Computed values

## Mg7Sb (Fm-3m), Li substituting for Mg (next to 12 Mg), 1 in 28
HSE06 results
remark: doubtful: it includes the strain energy of another functional's geometry
substitution energy: 0.05 eV

## Cu2AgCo3 (P3m1, #156), (11-20) face, 3.8 Å film
HSE06 results
remark: doubtful: the run may have ended in a false, metastable or unconverged electronic or spin state
largest spin moment on one atom: 2.265 μB

## NbSe2IBr (P-1, #2), sulfur incorporated on the iodine sublattice (S(I)), 1 in 6
r2SCAN+D3(BJ) results
net spin moment of the cell: 1 μB
largest spin moment on one atom: 0.491 μB

## Cd4Mg2SSe5 (P1, #1)
SevenNet-0 (machine-learned potential) results
transverse speed of sound in a polycrystal: 1.809 km/s
elastic Debye temperature: 198.8 K

## La6Sb2AsBr6 (P-31m, #162)
vdW-DF2 results
remark: doubtful: it includes the strain energy of another functional's geometry
energy of mixing from La2SbBr2 and La2AsBr2 in the P-3m1 structure: 6.237 meV/atom

## Al4CuAgPt2 (Pmm2, #25)
SCAN+rVV10 results
density of states within about 0.4 eV of the Fermi level: 0.260 states/eV per atom

## Sn2Ir2Zn (P-3m1, #164), neutral interstitial carbon (C(i)), 30-atom cell
PBEsol results
density of states within about 0.4 eV of the Fermi level: 0.314 states/eV per atom

## InZnPtBa (R3m, #160), (11-20) face, 9.0 Å film
vdW-DF-cx results
remark: doubtful
density of states within about 0.2 eV of the Fermi level: 0.615 states/eV per atom